PBEsol on HSE06 geometries gives a defect pair of the oxygen vacancy and a tantalum dopant on a hafnium site (V_{O}–Ta_{Hf}) in HfZrO₄ (HZO) (space group Pc) (polar orthorhombic phase, Hf and Zr in alternate (001) planes, charge 0, spin 1/2, on the O site with 2 Hf and 2 Zr at a mean 2.19 Å, about C1 symmetry, nucleus: Zr with 6 O at 2.07 to 2.21 Å, 3.32 Å from the atom with the most spin) (remark: not checked against measurements) an e²qQ/h (⁹¹Zr) of -40.9 MHz.